| crystal | space group | case | functional | density of states within about 0.2 eV of the Fermi level [states/eV per atom] |
|---|---|---|---|---|
| Pd2Se3 | R-3m | at 2 GPa | DFT (r2SCAN) | 0.510 |
| Ge2Hg2STe3 | P4/mmm | same cell size and shape as Ge2Sn2STe3 | DFT (PBEsol) | 0.297 |